{"formula": "Ga5Ag3Sr2", "sg": "P-4m2", "xc": "r2SCAN", "N(EF) [per eV per atom]": 0.34}
{"formula": "BaCaInGa", "sg": "F-43m", "xc": "r2SCAN", "plasma energy ħω_p [eV]": 3.81, "√⟨v_F²⟩ [×10⁵ m/s]": 6.08, "resistivity–mean free path product (ρλ) [×10⁻¹⁶ Ω m²]": 22.1}